formula & symmetry & system & method & remark & result \\
\hline
Cd-doped Si (Fd-3m, 3.9×10²⁰ cm⁻³, 0.781 at.% substitutional Cd) & - & periodically repeated neutral dopants, lattice constants fixed at the undoped r2SCAN values, no SOC & LAK on r2SCAN geometries & not checked against measurements; its carriers are neither clearly free nor bound & magnetic moment per impurity atom 1.97 Bohr magnetons; Cd magnetic moment 0.19 Bohr magnetons; magnetic moment on the atoms neighboring Cd 0.38 Bohr magnetons \\
alpha-Al2O3 & R-3c & Y on Al's site next to interstitial H, in its lowest form at each charge & HSE06 & not checked against measurements & shift of the defect formation energy on -1.5% hydrostatic volume change, q = +1, Fermi level pinned at the valence band maximum 388 meV; shift of the defect formation energy on +1.5% hydrostatic volume change, q = +1, Fermi level pinned at the valence band maximum -381 meV; change in defect formation energy at -2% biaxial strain in the (001) plane for charge state +1, with the Fermi level at the VBM 1011 meV; change in defect formation energy at +2% biaxial strain in the (001) plane for charge state +1, with the Fermi level at the VBM -767 meV; formation energy at -1% strain under [100] uniaxial stress relative to the unstrained crystal, charge state +1, energetically most favourable orientation, Fermi level at the valence band maximum 146 meV; formation energy at +1% strain under [100] uniaxial stress relative to the unstrained crystal, charge state +1, energetically most favourable orientation, Fermi level at the valence band maximum -162 meV \\
amorphous ternary oxide containing indium and gallium in a mole ratio of 1 to 1 & - & 36 In atoms, pristine structure from quench run 5 & r2SCAN with semicore states & such values missed their lab check, which had only other elements; a learned potential made the glass & average magnitude of the ¹¹⁵In quadrupole coupling constant C_Q over all In atoms 211 MHz; mean abs(C_Q) of ¹¹⁵In (20 sites, In–O CN = 5) 211 MHz; mean abs(C_Q) of ¹¹⁵In (15 sites, In–O CN = 6) 207 MHz \\
amorphous ternary oxide containing gallium and zinc in a mole ratio of 5 to 1 & - & O atom (bonded to 3 Ga; 3.60 Å from the defect) at an O vacancy with one H 2.1 Å away (charge -1; as H on metal; the missing O was bonded to 3 Ga; the metals nearest to the vacant site are Ga at 1.5 Å, Ga at 1.6 Å, Ga at 2.1 Å, Ga at 3.2 Å and Zn at 3.3 Å) & r2SCAN & such values missed their lab check; a learned potential made the glass; metals trap two of the electrons & ¹⁷O C_Q 5.55 MHz; EFG asymmetry parameter η 0.29 \\
cubic boron nitride & - & Si$_{B}$–Mg$_{B}$ complex, net charge 0, C1 with pseudo-Cs symmetry & PBEsol at r2SCAN's lattice & - & interatomic distance d_Si–N from the defect Si, averaged over 4 adjacent N atoms 1.680 Å \\
Pb2ZrTiO6 & R3m & Fe on Zr's site & r2SCAN with HSE06 band edges & this method missed its lab check on levels & ZPL for capture of a valence-band hole (initial charge state -2) 2.67 eV; relaxation energy for hole capture in charge state -2 0.72 eV; mean phonon energy E$_{ph}$ for capture of a hole by the -2 charge state 64 meV; classical hole capture barrier (q = -2) 1.31 eV; emission bandwidth at room temperature for hole capture by a center of charge -2 0.55 eV \\
β-Si3N4(0001) with 6.0 OH and 6.0 NH per nm² & - & reaction O-H* + AlMe3 → O-AlMe2* + CH4 (first ligand exchange), 1.50 nm² cell & r2SCAN+rVV10 & - & change in the supercell dipole moment along the outward surface normal from the pre-reaction surface to the TS 0.12 e Å; post-step minus pre-step surface dipole moment per cell (outward positive, any released gas excluded) 0.37 e Å \\
hexagonal MoP (molybdenum phosphide) & P$\bar{6}$m2, no. 187 & vacancy-mediated migration of K, at a Mo lattice site with a paired Mo vacancy, rich limits bounded by the pure elements or by spontaneously forming vacancies, no competing compounds included & optB86b-vdW on r2SCAN geometries & the same calculation in r2SCAN missed its lab check; a structure wasn't relaxed in its final electronic state; an upper bound; diffusion in real samples may be far faster & diffusion activation energy at the equilibrium vacancy concentration under Mo-rich conditions 5.73 eV; diffusion activation energy at the equilibrium vacancy concentration under P-rich conditions 4.36 eV \\